Simulation summary

AlB3SbAs3 (space group Cm) by PBEsol -> energy of mixing ΔE$_{mix}$ (reference states: AlB$_{3}$As$_{4}$ and AlB$_{3}$Sb$_{4}$, both in space group Cm) 55.68 meV/atom